Computed values

r2SCAN run on Ni3Si2 [P21/m], spin-orbit: if heavy finished: resistivity at 300 K of a square wire 8 nm wide in r2SCAN, with any correction for spin-orbit coupling = 22.2 μΩ cm
r2SCAN run on Cu6AsSe [P4mm], spin-orbit: if heavy finished: resistivity at 300 K of a square wire 8 nm wide in r2SCAN, with any correction for spin-orbit coupling = 30.9 μΩ cm
r2SCAN run on AlZn5Nb2 [P4/mmm], spin-orbit: if heavy finished: resistivity at 300 K of a square wire 8 nm wide in r2SCAN, with any correction for spin-orbit coupling = 30.2 μΩ cm
r2SCAN run on Li2BC [P-6m2], spin-orbit: if heavy finished: resistivity at 300 K of a square wire 8 nm wide in r2SCAN, with any correction for spin-orbit coupling = 14.5 μΩ cm
r2SCAN run on Rb3O [C2/m], spin-orbit: if heavy finished: resistivity at 300 K of a square wire 8 nm wide in r2SCAN, with any correction for spin-orbit coupling = 43.4 μΩ cm
r2SCAN run on Zn3LaSi [I4mm], spin-orbit: if heavy finished: resistivity at 300 K of a square wire 8 nm wide in r2SCAN, with any correction for spin-orbit coupling = 42.9 μΩ cm
r2SCAN run on Pd6ZrSc [P4/mmm], spin-orbit: if heavy finished: resistivity at 300 K of a square wire 8 nm wide in r2SCAN, with any correction for spin-orbit coupling = 12.7 μΩ cm
r2SCAN run on CuNiCa2H6 [Fm-3m], spin-orbit: if heavy finished: resistivity at 300 K of a square wire 8 nm wide in r2SCAN, with any correction for spin-orbit coupling = 14.4 μΩ cm
r2SCAN run on Cu3TiSi [P4/nmm], spin-orbit: if heavy finished: resistivity at 300 K of a square wire 8 nm wide in r2SCAN, with any correction for spin-orbit coupling = 24.9 μΩ cm
r2SCAN run on NiP2 (nickel diphosphide) [Pnnm], spin-orbit: if heavy finished: resistivity at 300 K of a square wire 8 nm wide in r2SCAN, with any correction for spin-orbit coupling = 46.2 μΩ cm
r2SCAN run on Sc4Si3Se [Cmcm], spin-orbit: if heavy finished: resistivity at 300 K of a square wire 8 nm wide in r2SCAN, with any correction for spin-orbit coupling = 19.6 μΩ cm
r2SCAN run on In4ON3 [I-42m], spin-orbit: if heavy finished: resistivity at 300 K of a square wire 8 nm wide in r2SCAN, with any correction for spin-orbit coupling = 51.6 μΩ cm
r2SCAN run on Ti5Si3B [P63/mcm], spin-orbit: if heavy finished: resistivity at 300 K of a square wire 8 nm wide in r2SCAN, with any correction for spin-orbit coupling = 54.0 μΩ cm
r2SCAN run on ZrScB2N [R3m], spin-orbit: if heavy finished: resistivity at 300 K of a square wire 8 nm wide in r2SCAN, with any correction for spin-orbit coupling = 40.4 μΩ cm
r2SCAN run on CaMg5Pd [Cmcm], spin-orbit: if heavy finished: resistivity at 300 K of a square wire 8 nm wide in r2SCAN, with any correction for spin-orbit coupling = 16.6 μΩ cm
r2SCAN run on Cu4KSe3 [P4/mmm], spin-orbit: if heavy finished: resistivity at 300 K of a square wire 8 nm wide in r2SCAN, with any correction for spin-orbit coupling = 87.0 μΩ cm
r2SCAN run on NiCoSi4 [P4/mmm] finished: resistivity at 300 K of a square wire 8 nm wide in r2SCAN, with any correction for spin-orbit coupling = 23.4 μΩ cm, Drude lifetime of the electrons at 300 K = 22.6 fs, phonon-limited resistivity at 77 K by Ziman's formula in r2SCAN, with any correction for spin-orbit coupling = 0.50 μΩ cm, plasma energy in r2SCAN = 5.85 eV, rise of the phonon-limited resistivity with temperature at 300 K in r2SCAN, with any correction for spin-orbit coupling = 0.429 % per K, ratio of the highest to the lowest resistivity by direction in r2SCAN, with any correction for spin-orbit coupling = 1.14
r2SCAN run on stage-1 LiC6, spin-orbit: if heavy finished: resistivity at 300 K of a square wire 8 nm wide in r2SCAN, with any correction for spin-orbit coupling = 11.0 μΩ cm
r2SCAN run on GaPdLi [P3m1], spin-orbit: if heavy finished: resistivity at 300 K of a square wire 8 nm wide in r2SCAN, with any correction for spin-orbit coupling = 31.6 μΩ cm
r2SCAN run on Rh3Zn2Al [P-3m1], spin-orbit: if heavy finished: resistivity at 300 K of a square wire 8 nm wide in r2SCAN, with any correction for spin-orbit coupling = 14.3 μΩ cm
r2SCAN run on La3As2Se [Immm], spin-orbit: if heavy finished: resistivity at 300 K of a square wire 8 nm wide in r2SCAN, with any correction for spin-orbit coupling = 42.9 μΩ cm
r2SCAN run on AlBe16Pd4Li3 [P-43m], spin-orbit: if heavy finished: resistivity at 300 K of a square wire 8 nm wide in r2SCAN, with any correction for spin-orbit coupling = 38.0 μΩ cm
r2SCAN run on KZn13 [Fm-3c], spin-orbit: if heavy finished: resistivity at 300 K of a square wire 8 nm wide in r2SCAN, with any correction for spin-orbit coupling = 52.5 μΩ cm
r2SCAN run on V-phase AlSc2Si2, spin-orbit: if heavy finished: resistivity at 300 K of a square wire 8 nm wide in r2SCAN, with any correction for spin-orbit coupling = 44.6 μΩ cm